First-principles data

r2SCAN meta-GGA predicts that ZnP$_2$S$_6$ (C2/c, monoclinic) (at 600 K) has a frequency below which heat is carried (50%) of 38 cm-1 and a frequency below which heat is carried (90%) of 132 cm-1.
HSE06 + SOC gives holes in CaCuTeF (P4/nmm) a highest power factor over relaxation time (with a coefficient of at least 100 microvolt per K, 300 K) of 6.0 ×10¹⁰ W/(m K² s).